| Crystal | Space group | Method | Remark | Energy per atom referenced to the P42/nmc structure [meV atom⁻¹] |
|---|---|---|---|---|
| ZrS2 | I41/amd | PET-MAD-S 1.6 (machine-learned potential) | - | -121.0 |
| anatase-type ZrO2 | - | SevenNet-l3i5 (machine-learned potential) | - | -26.93 |
| ZrSe2 | Pa-3 | MACE-MPA-0 (machine-learned potential) | doubtful: it includes the strain energy of another functional's geometry | 26.62 |
| HfS2 | P21/c | PBE | - | -176.1 |
| cubic HfO2 | - | r²SCAN+D3(BJ) | - | 30.06 |